Calculations on [Cu(SO4)(OH)(H2O)3]- (solvent: water) (square pyramidal, doublet, ligand bound by 1 sulfuryl O; ligand, in any protonation state: sulfate) with B3LYP-D4/C-PCM with no outer waters yield a bond length from Cu to the ligand's sulfuryl O of 2.016 Å, a bond length from Cu to hydroxide of 1.888 Å, a shortest bond length from Cu to water of 2.029 Å and a longest bond length from Cu to water of 2.377 Å.
With B3LYP-D4/C-PCM with no outer waters, we obtain for [Cu(HSO4)(H2O)3]⁰(aq) (distorted seesaw, singlet, ligand bound by 1 sulfuryl O, protonated at sulfuryl O; ligand, in any protonation state: sulfate) a bond length from Cu to the ligand's sulfuryl O of 2.352 Å, a shortest bond length from Cu to water of 1.996 Å and a longest bond length from Cu to water of 2.408 Å.